DFT results

## Ag2GeSe4Si [Pmn21]
r²SCAN+rVV10 results
principal component of the electric field gradient at the silver site: 4.08 ×10²¹ V/m²
silver electric field gradient (EFG) asymmetry parameter: 0.87
principal component of the electric field gradient at the germanium site: -7.15 ×10²¹ V/m²
germanium electric field gradient (EFG) asymmetry parameter: 0.37
magnitude of CQ(Ge): 33.9 MHz
highest Ge NQR frequency: 5.58 MHz

## CaRh3Zn2 [P6/mmm]
DFT-r2SCAN results
principal component of the electric field gradient at the zinc site: -7.72 ×10²¹ V/m²
zinc electric field gradient (EFG) asymmetry parameter: 0.00
magnitude of CQ(Zn): 22.8 MHz
highest Zn NQR frequency: 6.83 MHz